Compound  Space group  Case  Functional  Result
I2Zr  P6_3/mmc  temperature: 900, bands: hse06, carriers: holes, doping: 19  phonons at Γ and the response to a field (r2SCAN)  static permittivity, as AMSET was given it 10.9; polar phonon's effective energy 28 meV
KSr3Ti2Ta2O12  R-3m  -  r2SCAN  shear modulus 114 GPa; Young's modulus 285 GPa